Computed values

With r2SCAN meta-GGA, we obtain for Lu₃O₂F₅ in Pnma an energy above hull of 0.0 meV/atom, a cohesive energy of 6.57 eV/atom and a density of 8.84 g/cm³.